Simulation summary

With r²SCAN, we obtain for Mo at the (21-31) twin interface of hcp Ru (substitutional at a Ru site 0.9 Å from the GB plane, one solute per 0.93 nm²) (remark: this method missed its lab check) an E_seg relative to a substitutional site in bulk Ru (negative if bound) of -0.10 eV.